amorphous InGaZnO4 with a low mass density of 5.24 g cm⁻³, O atom (neighbours Ga at 1.75 Å (which has 3 O), Ga at 1.90 Å (4 O), Zn at 1.96 Å (4 O); 2.95 Å from the defect) at an O vacancy (charge +2; the missing O was bonded to 2 In and 1 Ga; nearest metals In at 2.4 Å, Ga at 2.5 Å, In at 2.6 Å, Ga at 3.2 Å and In at 3.4 Å) / HSE06 ΔSCF on r²SCAN geometries (remark: not checked against measurements; a learned potential made the glass; without the cell's charged background, about 0.2 eV higher per unit of positive charge) / O 1s core-level binding energy shift relative to the O average in the defect-free film: 1.38 eV
(2×2)-O/Ru(0001) (0.25 ML, hcp hollow), O atom (bonded to C, and to Ru of the surface; one of 2 alike) of intact adsorbed RuCpEt(CO)2, surface coverage 0.99 nm⁻² / RPBE ΔSCF on r²SCAN+rVV10 geometries (remark: not checked against measurements; at best metastable, as a reacted form is lower) / core-level O 1s binding-energy shift (relative to O bonded to C in gaseous RuCpEt(CO)2, after adding the adsorbate-free surface's work function): -2.48 eV
α-quartz SiO2 (P3_221), point defect Au_{Si}, charge -3, atom: O with 1 Si at 1.60 Å and 1 Au at 2.04 Å, 2.0 Å from the defect / HSE06 ΔSCF on r²SCAN geometries (remark: such values missed their lab check) / change in oxygen 1s binding energy from its perfect-crystal value: -5.03 eV
SiO2/Si0.5Ge0.5(001) stack with the Si0.5Ge0.5 coherently strained to silicon, O atom (bonded to 2 Si at 1.63 to 1.66 Å with an angle of 130°; 3.4 Å from the defect's centre; 0.8 Å into the amorphous SiO2 from the interface) at a Si dangling bond (backed by two Si and one Ge) (charge 0; spin moment 1 μB; 0.8 Å into the Si0.5Ge0.5 from the interface) in a stack / HSE06 ΔSCF (remark: atoms' shifts narrowly missed their lab check; one small model of the interface; the alloy is an ordered stand-in; the mean of any spin-split line) / O 1s core-level shift with respect to the mean binding energy in the interior of a-SiO2 without the defect: -1.14 eV
m-HfO2(001)/a-SiO2 heterostructure, O atom (bonded to 1 Si at 1.57 Å and 1 Hf at 1.94 Å with an angle of 162°; 2.8 Å from the defect's centre; 0.7 Å into the amorphous SiO2 from the interface) at an O vacancy (charge 0; 1.8 Å into the monoclinic HfO2 from the interface) in a stack / HSE06 ΔSCF (remark: atoms' shifts narrowly missed their lab check; one small model of the interface; includes this model's interface dipole) / O 1s binding energy shift with respect to the average peak position within the monoclinic HfO2 without the defect: -0.20 eV
In2O3 (amorphous), O atom (neighbours In at 2.01 Å (which has 5 O), In at 2.06 Å (5 O), In at 2.12 Å (6 O); 2.94 Å from the defect) at an O vacancy (charge +2; the missing O was bonded to 4 In; nearest metals In at 2.5 Å, In at 2.6 Å, In at 2.6 Å, In at 2.8 Å and In at 3.3 Å) / HSE06 ΔSCF on r²SCAN geometries (remark: not checked against measurements; a learned potential made the glass; without the cell's charged background, about 0.2 eV higher per unit of positive charge) / O 1s core-level binding energy shift relative to the O average in the defect-free film: 0.12 eV
monoclinic HfO2(010) between Mo(110) electrodes, O atom (bonded to 4 Hf at 2.08 to 2.17 Å; 4.1 Å into the monoclinic HfO2(010) from the electrode's outer plane) in a stack / LAK ΔSCF on r²SCAN geometries (remark: atoms' shifts narrowly missed their lab check; one small model of the interface; the shift's zero is unsure by a few tenths of an eV) / O 1s BE shift (reference: mean peak position in monoclinic HfO2(010), 3–5.5 Å from the metal): 0.38 eV
amorphous oxide with a metal composition of In:Ga:Zn = 1:1:2, O atom (neighbours Zn at 1.99 Å (which has 4 O), In at 2.09 Å (6 O), In at 2.10 Å (6 O), Zn at 2.11 Å (3 O); 2.53 Å from the defect) at interstitial H (charge -1; as H on metal; nearest metals Zn at 1.6 Å, Zn at 1.9 Å, Zn at 2.6 Å, Ga at 2.8 Å and Zn at 3.2 Å) / r²SCAN ΔSCF (remark: not checked against measurements; a learned potential made the glass; usually not the lowest form at this charge; without the cell's charged background, about 0.2 eV higher per unit of positive charge) / O 1s core-level binding energy shift relative to the O average in the defect-free film: -0.23 eV
hydroxylated α-Al2O3(0001) surface with 15.3 bridging OH groups per nm², O atom (in C3H9HfO3; bonded to C and Hf; accepting an H bond from O; one of 3 alike) of the adsorbed product of the step O-H* + Hf(OMe)4 → O-Hf(OMe)3* + MeOH, surface coverage 0.73 nm⁻² / PBEsol ΔSCF on r²SCAN+rVV10 geometries (remark: not checked against measurements; the product may have lower forms) / O 1s binding energy shift relative to O bonded to C and Hf in gas-phase Hf(OMe)4: -1.78 eV
wurtzite ZnO, point defect Li_{Zn}, charge -1, atom: O with 3 Zn at 1.92 to 1.93 Å and 1 Li at 1.98 Å, 2.0 Å from the defect / PBEsol ΔSCF on r²SCAN geometries (remark: such values missed their lab check) / change in oxygen 1s binding energy from its perfect-crystal value: -0.94 eV
amorphous In-Ga-Zn oxide (In:Ga:Zn = 2:1:1), O atom (neighbours Ga at 1.83 Å (which has 4 O), Zn at 2.04 Å (4 O), In at 2.13 Å (5 O), Zn at 2.32 Å (4 O); 2.01 Å from the defect) at an O vacancy (charge +2; the missing O was bonded to 1 In, 1 Ga and 2 Zn; nearest metals Zn at 1.9 Å, In at 2.4 Å, Zn at 2.8 Å, Ga at 2.8 Å and Ga at 3.6 Å) / HSE06 ΔSCF on r²SCAN geometries (remark: not checked against measurements; a learned potential made the glass; includes a lasting rearrangement of the glass; without the cell's charged background, about 0.2 eV higher per unit of positive charge) / O 1s core-level binding energy shift relative to the O average in the defect-free film: 0.85 eV
amorphous oxide with a metal composition of In:Ga:Zn = 4:1:1, O atom (neighbours In at 2.05 Å (which has 5 O), In at 2.11 Å (6 O), Zn at 2.16 Å (5 O), In at 2.19 Å (6 O)), non-defective cell, melt-quench realization 3 / LAK ΔSCF on r²SCAN geometries (remark: not checked against measurements; a learned potential made the glass) / O 1s core-level binding energy shift relative to the O average in the defect-free film: 0.12 eV
MIM capacitor with TiN(001) electrodes, amorphous HfO2 and amorphous SiO2 dielectrics and 1.7 added O per nm², added O atom (bonded to 6 Ti at 2.14 to 2.23 Å; 4.2 Å into the electrode from the electrode's outer plane against the amorphous HfO2) at O on N's site (4.2 Å into the electrode from the electrode's outer plane against the amorphous HfO2) in a stack / LAK ΔSCF on r²SCAN geometries (remark: atoms' shifts narrowly missed their lab check; one small model of the interface; the shift's zero is unsure by a few tenths of an eV; includes this model's interface dipole) / O 1s binding energy minus its average over sites 3 to 5.5 Å from the metal in amorphous HfO2 without the defect: 0.13 eV
model 3 of the polar SiO2/4H-SiC interfaces, O atom (bonded to 2 Si at 1.61 to 1.66 Å with an angle of 145°; 3.6 Å from the defect's centre; 1.6 Å into the amorphous SiO2 from the interface at the C face (000-1) of 4H-SiC) at interstitial C (charge 0; 0.4 Å into the amorphous SiO2 from the interface at the C face (000-1) of 4H-SiC) in a stack / HSE06 ΔSCF (remark: atoms' shifts narrowly missed their lab check; one small model of the interface; a lower structure may be missing) / EB(O 1s, with defect) − EB(O 1s, same atom without defect): -0.69 eV
amorphous SiO2 with an orthorhombic Hf0.5Zr0.5O2(100) overlayer, O atom (bonded to 2 Hf at 2.09 to 2.10 Å and 1 Zr at 2.21 Å; 2.5 Å from the defect's centre; 5.5 Å into the orthorhombic Hf0.5Zr0.5O2 from the interface) at an O vacancy (charge +2; 3.0 Å into the orthorhombic Hf0.5Zr0.5O2 from the interface) in a stack / r²SCAN ΔSCF on HSE06 geometries (remark: atoms' shifts narrowly missed their lab check; one small model of the interface; the alloy is an ordered stand-in) / core-level O 1s binding-energy shift (relative to the mean line inside the orthorhombic Hf0.5Zr0.5O2 without the defect): 0.51 eV
amorphous HfO2 on amorphous InGa3Zn2O8, O atom (bonded to 2 Ga at 1.90 to 2.06 Å, 1 Hf at 2.17 Å and 1 In at 2.29 Å; 0.9 Å into the amorphous InGa3Zn2O8 from the interface) in a stack / PBEsol ΔSCF on HSE06 geometries (remark: atoms' shifts narrowly missed their lab check; one small model of the interface) / O 1s core-electron binding energy shift (ΔCEBE), with the a-InGa3Zn2O8 interior average set to zero: 0.34 eV / O 1s binding energy shift without final-state screening, measured from the average line inside the amorphous InGa3Zn2O8: 0.37 eV / final-state (relaxation) component of the O 1s chemical shift referenced to the mean peak position inside the amorphous InGa3Zn2O8: -0.03 eV
SiO2 on Si(001) under 1.5% biaxial compression, O atom (bonded to 2 Si at 1.62 to 1.65 Å with an angle of 131°; 3.1 Å from the defect's centre; 1.5 Å into the amorphous SiO2 from the interface) at a Si dangling bond (backed by three Si, a centre of the Pb family) (charge 0; spin moment 1 μB; 0.9 Å into the Si from the interface) in a stack / HSE06 ΔSCF (remark: atoms' shifts narrowly missed their lab check; one small model of the interface; the mean of any spin-split line) / O 1s core-level shift with respect to the mean binding energy in the interior of a-SiO2 without the defect: -0.84 eV
Al2O3 on Al0.25Ga0.75N(0001), O atom (bonded to 3 Al at 1.77 to 2.01 Å; 4.5 Å from the defect's centre; 5.1 Å into the amorphous Al2O3 from the interface at the N face (000-1) of Al0.25Ga0.75N) at an O vacancy (charge +2; 3.2 Å into the amorphous Al2O3 from the interface at the N face (000-1) of Al0.25Ga0.75N) in a stack / r²SCAN ΔSCF on HSE06 geometries (remark: atoms' shifts narrowly missed their lab check; one small model of the interface; the glass has partly ordered; includes a wider rearrangement of the stack; atoms move off their sites) / EB(O 1s, with defect) − EB(O 1s, same atom without defect): 0.00 eV
non-crystalline HfO2 on top of a single WS2 monolayer, O atom (bonded to 3 Hf at 2.00 to 2.11 Å; 3.8 Å from the defect's centre; 4.4 Å into the amorphous HfO2 from the interface) at an O dangling bond (backed by three Hf) (charge -1; 2.0 Å into the amorphous HfO2 from the interface) in a stack / HSE06 ΔSCF on HSE06+D3(BJ) geometries (remark: atoms' shifts narrowly missed their lab check; one small model of the interface) / O 1s core-level shift with respect to the mean binding energy in the interior of a-HfO2 without the defect: -0.15 eV
indium gallium oxide (amorphous, 1 In per 5 Ga), O atom (of a hydroxyl; neighbours Ga at 1.94 Å (which has 5 O), Ga at 2.16 Å (5 O); H at 0.978 Å; 0.98 Å from the defect) at interstitial H (charge -1; as a hydroxyl; nearest metals Ga at 2.6 Å, Ga at 2.6 Å, Ga at 2.7 Å, Ga at 2.8 Å and Ga at 2.8 Å) / HSE06 ΔSCF on r²SCAN geometries (remark: a learned potential made the glass; metals trap two of the electrons, and in HSE06 such forms are almost never as stable as charge +1; includes a lasting rearrangement of the glass; without the cell's charged background, about 0.2 eV higher per unit of positive charge) / O 1s core-level binding energy shift relative to the O average in the defect-free film: 0.26 eV
amorphous oxide with a metal composition of In:Ga:Zn = 1:2:1, O atom (neighbours Ga at 1.88 Å (which has 5 O), Zn at 1.89 Å (3 O), Zn at 2.11 Å (4 O), In at 2.36 Å (6 O); 2.41 Å from the defect) at an O vacancy holding one H (charge +1; as H on metal; the missing O was bonded to 1 Ga and 3 Zn; nearest metals Zn at 1.7 Å, Zn at 1.9 Å, Zn at 2.1 Å, Ga at 2.7 Å and In at 3.5 Å) / LAK ΔSCF on r²SCAN geometries (remark: not checked against measurements; a learned potential made the glass; without the cell's charged background, about 0.2 eV higher per unit of positive charge) / O 1s core-level binding energy shift relative to the O average in the defect-free film: -0.12 eV
amorphous In-Ga-Zn oxide (In:Ga:Zn = 1:3:6), O atom (neighbours Zn at 1.97 Å (which has 4 O), Zn at 2.00 Å (4 O), In at 2.03 Å (5 O); 2.81 Å from the defect) at an O vacancy (charge 0; the missing O was bonded to 1 In, 2 Ga and 1 Zn; nearest metals Ga at 1.6 Å, Ga at 1.7 Å, Zn at 1.8 Å, In at 2.8 Å and Ga at 3.2 Å) / LAK ΔSCF on r²SCAN geometries (remark: not checked against measurements; a learned potential made the glass) / O 1s core-level binding energy shift relative to the O average in the defect-free film: -0.71 eV
amorphous oxide with a metal composition of In:Ga:Zn = 1:1:4, O atom (neighbours Ga at 1.92 Å (which has 4 O), Ga at 1.98 Å (4 O), Zn at 2.06 Å (4 O), Zn at 2.09 Å (4 O); 1.46 Å from the defect) at an O vacancy (charge +2; the missing O was bonded to 1 In, 1 Ga and 2 Zn; nearest metals Zn at 1.7 Å, Zn at 2.1 Å, Ga at 2.3 Å, In at 2.7 Å and Zn at 3.1 Å) / LAK ΔSCF on r²SCAN geometries (remark: not checked against measurements; a learned potential made the glass; without the cell's charged background, about 0.2 eV higher per unit of positive charge) / O 1s core-level binding energy shift relative to the O average in the defect-free film: 1.31 eV
adsorbate-free Ir(111), O atom (bonded to Ru, and to Ir of the surface; one of 3 alike) of intact adsorbed RuO4, surface coverage 0.98 nm⁻² / r²SCAN ΔSCF on r²SCAN+rVV10 geometries (remark: not checked against measurements; at best metastable, as a reacted form is lower) / O 1s XPS chemical shift referenced to O bonded to Ru in the free RuO4 molecule after addition of the adsorbate-free surface's work function: -4.73 eV / O 1s binding-energy shift excluding final-state relaxation, relative to O bound to Ru in gaseous RuO4 and aligned to the vacuum level by adding the adsorbate-free work function: -1.02 eV / O 1s BE shift due to final-state effects, referenced to O bound to Ru in RuO4 vapor (WF of the adsorbate-free surface added to the BE): -3.71 eV
bare Mo(110), O atom (in C8H10O2Ru; bonded to C, and to 2 Mo of the surface; one of 2 alike) of the adsorbed product of the step Ru(dmbd)(CO)3 → Ru(dmbd)(CO)2* + CO* (dmbd = 2,3-dimethylbutadiene), coverage 0.89 per nm² / r²SCAN ΔSCF on r²SCAN+rVV10 geometries (remark: not checked against measurements; the product may have lower forms) / O 1s core-level shift relative to O bonded to C in gas-phase Ru(dmbd)(CO)3, with the work function of the adsorbate-free surface added: -3.29 eV / initial-state part of the O 1s shift (relative to O bonded to C in gaseous Ru(dmbd)(CO)3, after adding the adsorbate-free surface's work function): -0.20 eV / final-state (screening) part of the O 1s shift (relative to O bonded to C in gaseous Ru(dmbd)(CO)3, after adding the adsorbate-free surface's work function): -3.09 eV
amorphous In-Zn oxide (In:Zn = 5:1), O atom (of a hydroxyl; neighbours Zn at 2.03 Å (which has 5 O), In at 2.18 Å (6 O), In at 2.36 Å (6 O); H at 1.000 Å; 1.0 Å from the defect) at interstitial H (charge -1; as a hydroxyl; nearest metals Zn at 2.5 Å, In at 2.6 Å, In at 2.8 Å, In at 2.9 Å and In at 2.9 Å) / HSE06 ΔSCF on r²SCAN geometries (remark: a learned potential made the glass; it may ionize in a larger cell; metals trap two of the electrons, and in HSE06 such forms are almost never as stable as charge +1; includes a lasting rearrangement of the glass; without the cell's charged background, about 0.2 eV higher per unit of positive charge) / O 1s core-level binding energy shift relative to the O average in the defect-free film: 0.90 eV
amorphous In-Ga-Zn oxide (In:Ga:Zn = 2:3:1), O atom (neighbours Ga at 1.84 Å (which has 4 O), Ga at 1.84 Å (4 O), Zn at 2.21 Å (4 O); 2.7 Å from the defect) at an O vacancy holding one H (charge +1; as H on metal; the missing O was bonded to 1 In and 2 Ga; nearest metals Ga at 2.0 Å, In at 2.0 Å, Ga at 2.4 Å, Ga at 3.5 Å and Zn at 3.5 Å) / r²SCAN ΔSCF (remark: not checked against measurements; a learned potential made the glass; without the cell's charged background, about 0.2 eV higher per unit of positive charge) / O 1s core-level binding energy shift relative to the O average in the defect-free film: -0.03 eV
amorphous In-Ga-Zn oxide (In:Ga:Zn = 5:1:6), O atom (neighbours Zn at 1.95 Å (which has 4 O), Zn at 1.97 Å (4 O), Zn at 1.99 Å (4 O), Ga at 2.10 Å (4 O); 2.45 Å from the defect) at interstitial H (charge -1; as H on metal; nearest metals Ga at 1.6 Å, Ga at 2.4 Å, Zn at 2.4 Å, Zn at 2.9 Å and In at 3.2 Å) / r²SCAN ΔSCF (remark: not checked against measurements; a learned potential made the glass; usually not the lowest form at this charge; without the cell's charged background, about 0.2 eV higher per unit of positive charge) / O 1s core-level binding energy shift relative to the O average in the defect-free film: 0.10 eV
HfO2/SiO2 on Si(110), O atom (bonded to 2 Si at 1.61 to 1.67 Å with an angle of 141°; 3.3 Å from the defect's centre; 0.6 Å into the amorphous SiO2 from the Si/SiO2 interface at the channel's lower face) at a Si dangling bond (backed by three Si, a centre of the Pb family) (charge -1; 0.6 Å into the Si from the Si/SiO2 interface at the channel's lower face) in a stack / PBEsol ΔSCF on HSE06 geometries (remark: atoms' shifts narrowly missed their lab check; one small model of the interface) / O 1s CLS vs. the average BE in the interior of the defect-free a-SiO2 layer atop the channel: -1.15 eV / initial-state part of the O 1s shift (relative to the mean line inside the amorphous SiO2 on the channel's upper face without the defect): -0.49 eV / final-state (screening) part of the O 1s shift (relative to the mean line inside the amorphous SiO2 on the channel's upper face without the defect): -0.66 eV
amorphous oxide with a metal composition of In:Ga:Zn = 2:1:2, O atom (of a hydroxyl; neighbours Zn at 1.97 Å (which has 5 O), In at 2.25 Å (6 O); H at 0.983 Å; 0.98 Å from the defect) at interstitial H (charge +1; as a hydroxyl; nearest metals Ga at 2.3 Å, Zn at 2.5 Å, In at 2.5 Å, Ga at 2.6 Å and Zn at 2.9 Å) / r²SCAN ΔSCF (remark: a learned potential made the glass; without the cell's charged background, about 0.2 eV higher per unit of positive charge) / O 1s core-level binding energy shift relative to the O average in the defect-free film: 1.22 eV
beta-Si3N4 (P63/m), interstitial O next to interstitial O, charge 0, on the N site with 3 Si at 1.73 to 1.74 Å, atom: O with 2 Si at 1.61 to 1.71 Å, part of the defect / r²SCAN ΔSCF (remark: such values missed their lab check) / O 1s XPS chemical shift vs. O on the N site (q = +1): -3.18 eV / initial-state component of the O 1s XPS chemical shift, referenced to oxygen substituting for nitrogen in the +1 charge state: -3.10 eV / final-state relaxation contribution to the O 1s BE shift (reference: O on the N sublattice at charge +1): -0.08 eV
amorphous oxide with a metal composition of In:Ga:Zn = 2:2:1, O atom (of a hydroxyl; neighbours Ga at 1.97 Å (which has 5 O), Ga at 1.99 Å (5 O), Zn at 2.37 Å (5 O); H at 0.990 Å; 0.99 Å from the defect) at interstitial H (charge +1; as a hydroxyl; nearest metals Ga at 2.3 Å, Ga at 2.5 Å, Ga at 2.5 Å, In at 2.6 Å and Zn at 3.0 Å) / LAK ΔSCF on r²SCAN geometries (remark: a learned potential made the glass; without the cell's charged background, about 0.2 eV higher per unit of positive charge) / O 1s core-level binding energy shift relative to the O average in the defect-free film: 1.71 eV